Computed values

## InGaZnO$_{4}$ (amorphous, quench rate = 3 K/ps), In atom (neighbours O at 2.10, 2.11, 2.17, 2.17 and 2.35 Å; H at 2.17 Å; nearest metal Zn at 3.08 Å; 2.17 Å from the defect) at an O vacancy holding one H (charge 0; as H on metal; the missing O was bonded to 2 In, 1 Ga and 1 Zn; nearest metals Zn at 1.9 Å, Ga at 1.9 Å, In at 2.0 Å, In at 2.4 Å and Zn at 3.2 Å)
HSE06 on r2SCAN geometries results
remark: a learned potential made the glass; it may ionize in a larger cell; this form is never the stable one in HSE06
s-projected atomic spin population (PAW sphere): 0.003 electrons
spin-up minus spin-down p occupancy of the atom's PAW sphere: 0.005 electrons
local d spin magnetization in the PAW sphere: 0.004 electrons